Simulation summary

compound	system	functional	remark	result
clean (110)-oriented InP surface	surface P atom (bonded to 3 In, and to Ga of the adsorbate; 0.3 Å below the adsorbate-free surface's top heavy atom) beside reacted GaMe3 (split into C2H6Ga (on P) and CH3 (on In)), surface concentration Γ = 0.68 nm⁻²	HSE06 ΔSCF on r2SCAN+rVV10 geometries	its lab check passed, but had no case like this; other products may be lower	core-level P 2p3/2 binding energy (from the vacuum level of the adsorbate-free surface, calibrated to one measured line) 133.62 eV; core-level P 2p3/2 binding-energy shift (relative to the substrate's own line) 0.28 eV
adsorbate-free Ru(0001)	P atom (bonded to 3 H, and to Ru of the surface) of intact adsorbed PH3, surface concentration Γ = 0.99 nm⁻²	r2SCAN ΔSCF on r2SCAN+rVV10 geometries	its lab check passed, but had no case like this; at best metastable, as a reacted form is lower	core-level P 2p3/2 binding energy (from the Fermi level, calibrated to one measured line) 130.65 eV